First-principles data

r2SCAN run on WTl2O6 (P2/c) finished: donor level depth EC − ED (hydrogenic model) = 10.0 meV, donor Bohr radius = 27.4 Å, static permittivity εs in the screened Coulomb potential of a point charge = 26.2
r2SCAN run on AlZn2SbSe2 (C222) finished: donor level depth EC − ED (hydrogenic model) = 16.7 meV, donor Bohr radius = 39.1 Å, static permittivity εs in the screened Coulomb potential of a point charge = 11.0
r2SCAN run on InGeSiAs (Cc) finished: donor level depth EC − ED (hydrogenic model) = 2.5 meV, donor Bohr radius = 171.5 Å, static permittivity εs in the screened Coulomb potential of a point charge = 16.6
r2SCAN run on CdSiP2 (I-42d) finished: donor level depth EC − ED (hydrogenic model) = 35.3 meV, donor Bohr radius = 16.8 Å, static permittivity εs in the screened Coulomb potential of a point charge = 12.1
r2SCAN run on HfGe4O10 (Pbcn) finished: donor level depth EC − ED (hydrogenic model) = 23.7 meV, donor Bohr radius = 20.0 Å, static permittivity εs in the screened Coulomb potential of a point charge = 15.1
r2SCAN run on Al4Ga3Sb7 (Imm2) finished: donor level depth EC − ED (hydrogenic model) = 15.4 meV, donor Bohr radius = 34.2 Å, static permittivity εs in the screened Coulomb potential of a point charge = 13.4
r2SCAN run on Sn2ZrHf2Rb4O12 (P-3m1) finished: donor level depth EC − ED (hydrogenic model) = 59.7 meV, donor Bohr radius = 8.5 Å, static permittivity εs in the screened Coulomb potential of a point charge = 14.4
r2SCAN run on SnGe15Si8 (P-42m) finished: donor level depth EC − ED (hydrogenic model) = 7.3 meV, donor Bohr radius = 67.8 Å, static permittivity εs in the screened Coulomb potential of a point charge = 14.5